DFT results

1. monoclinic Zr4Cu (C2/m): vdW-DF-cx density of states within about 0.2 eV of the Fermi energy 1.078 states/eV per atom
2. monoclinic KAuCdS2 (P2/c): DFT-r2SCAN ΔHf -0.8 eV/atom
3. trigonal SnPt2S3Se3 (P3m1): DFT (LDA) (remark: doubtful: it includes the strain energy of another functional's geometry) ΔHf -0.4 eV/atom
4. orthorhombic ScHSSe (Cmc2_1): r2SCAN+D3(BJ) hole effective mass mh* harmonically averaged over directions 0.511 m_e, median ħω of optical transitions 5.221 eV
5. triclinic ordered Ir2Te1.25S1.75 (P1): DFT-HSE06 calculated electronic band gap 0.6 eV
6. Pb5S2I6 (C2/m): SCAN hole effective mass mh* harmonically averaged over directions 0.787 m_e
7. cubic Ra2LaOsO6 (Fm-3m), +1% biaxial strain in the (001) plane: DFT-HSE06 maximum local spin moment 2.229 μB
8. cubic ZnRh7 (Fm-3m): DFT-r2SCAN (remark: doubtful) density of states within about 0.2 eV of the Fermi energy 1.117 states/eV per atom
9. Mg6SSeTe4 (P3m1), +1.12% shear strain between [0001] and [11-20]: SCAN0 calculated electronic band gap 3.6 eV
10. La2PdZnP2O2 (P-4m2): DFT-HSE06 calculated electronic band gap 0.0 eV
11. trigonal BeHg2Se2Te (P3m1): DFT-PBEsol elastic stiffness coefficient c44 17.53 GPa, VRH Poisson's ratio 0.340, polycrystalline longitudinal sound velocity 3.290 km/s, vt (polycrystal) 1.621 km/s, Debye characteristic temperature from elastic data 181.8 K
12. orthorhombic CsCrS2 (Immm): DFT-r2SCAN total magnetic moment per atom 0.8 μB/atom
13. monoclinic Co2PdCu2 (C2/m), spins parallel: DFT-PBEsol calculated electronic band gap 0.0 eV
14. trigonal Ru5RhPt2 (P3m1), +1.5% uniaxial strain along [11-20]: optB88-vdW calculated electronic band gap 0.0 eV
15. cubic Pd3Sn (Fm-3m), on the lattice of Cu3Sn: HSEsol calculated electronic band gap 0.0 eV
16. rhombohedral ZrTeBrI (R3m): DFT (LDA) hole effective mass mh* harmonically averaged over directions 1.027 m_e